{"formula": "ZrTi4Ir", "sg": "C2/m", "xc": "PBEsol+DMFT", "maximum long-time d-shell magnetic moment in the paramagnetic phase [μB]": 0.204, "largest instantaneous d-shell magnetic moment [μB]": 1.663, "mass enhancement factor": 1.185}
{"formula": "MnGe", "sg": "P6/mmm", "xc": "PBEsol+DMFT", "maximum long-time d-shell magnetic moment in the paramagnetic phase [μB]": 1.830, "largest instantaneous d-shell magnetic moment [μB]": 2.550}
{"formula": "FeCoPt4", "sg": "P21/m", "xc": "PBEsol+DMFT", "maximum long-time d-shell magnetic moment in the paramagnetic phase [μB]": 2.750, "largest instantaneous d-shell magnetic moment [μB]": 2.925}
{"formula": "Ru2PO5", "sg": "I41/amd", "case": "on the lattice of Fe2PO5", "xc": "PBEsol+DMFT", "maximum long-time d-shell magnetic moment in the paramagnetic phase [μB]": 0.114, "largest instantaneous d-shell magnetic moment [μB]": 1.103, "mass enhancement factor": 1.305}